Compound; Case; Theory; Remark; Result
the bcc W(110) / 12.3 B atoms per nm² / bcc W(110) junction; listed from the bottom up, close-packed rows parallel; r2SCAN; "this method missed its lab check; an idealized interface; the parted faces rebuild"; W_sep at the weakest cut 5.54 J m-2
the Σ5 (210)[001] symmetric tilt grain boundary in fcc Cu; -; r2SCAN; not checked against measurements; work of separation, W_sep 2.86 J m-2